Computed values

crystal & space group & theory & result \\
\hline
CaBe(OH)$_{4}$ & #9 & r²SCAN+rVV10 & energy above competing phases 42 meV/atom \\
cesium barium chloride (CsBaCl$_{3}$) & #62 & r²SCAN+rVV10 & energy above competing phases 32 meV/atom \\
BaSrNiPoO$_{6}$ & #82 & r²SCAN+U & energy above competing phases 14 meV/atom \\
strontium calcium iron oxide (SrCaFe$_{2}$O$_{5}$) & #5 & r²SCAN+U & energy above competing phases 0 meV/atom \\
CoMnVN3 & Cm & DFT-r2SCAN & energy above competing phases 79 meV/atom \\
Ca2ThS3 & P63/mmc & r²SCAN+rVV10 & energy above competing phases 51 meV/atom \\
sodium orthothioborate & #155 & DFT-PBE & energy above competing phases 29 meV/atom \\
lutetium hafnium niobium oxide (LuHfNbO$_{6}$) & #7 & DFT-HSE06 & energy above competing phases 37 meV/atom \\
thallium copper gold selenide (Tl$_{2}$CuAu$_{3}$Se$_{3}$) & #13 & r²SCAN+rVV10 & energy above competing phases 24 meV/atom \\
chromium vanadium tungsten oxide (CrVWO$_{6}$) & #102 & r²SCAN+U & energy above competing phases -2 meV/atom \\
TaC & P63/mmc & DFT-r2SCAN & energy above competing phases 27 meV/atom \\
lithium beryllium nitride (LiBeN) & #160 & r²SCAN+rVV10 & energy above competing phases 33 meV/atom \\
BaMnPb & P4/nmm & DFT-r2SCAN & energy above competing phases 76 meV/atom; states at Fermi level 0.07 per eV per atom \\
Rb$_{3}$ZnP$_{2}$H & #8 & DFT-r2SCAN & energy above competing phases 56 meV/atom \\
barium iron nitride (BaFe$_{2}$N$_{2}$) & #139 & DFT-r2SCAN & energy above competing phases 115 meV/atom; states at Fermi level 0.18 per eV per atom \\
copper mercury oxide (CuHgO$_{2}$) & #88 & DFT-r2SCAN & energy above competing phases 40 meV/atom \\
PuMnH8 & P-4n2 & DFT-r2SCAN & energy above competing phases 78 meV/atom \\
Na2TlGaSe4 & I-4 & r²SCAN+rVV10 & energy above competing phases 24 meV/atom \\
BaMgTaN3 & Imm2 & DFT-r2SCAN & energy above competing phases 32 meV/atom \\
CoPd2Be3 & P4/mmm & DFT-r2SCAN & energy above competing phases 25 meV/atom; states at Fermi level 0.25 per eV per atom \\
La$_{5}$Sb$_{3}$As & #193 & DFT-r2SCAN & energy above competing phases 36 meV/atom; states at Fermi level 0.60 per eV per atom \\
vanadium technetium chloride (VTcCl$_{6}$) & #2 & r²SCAN+U+rVV10 & energy above competing phases 49 meV/atom \\
KFe4O7 & P312 & r²SCAN+U & energy above competing phases 28 meV/atom; states at Fermi level 0.28 per eV per atom \\
beryllium phosphide & #137 & DFT-r2SCAN & energy above competing phases -91 meV/atom \\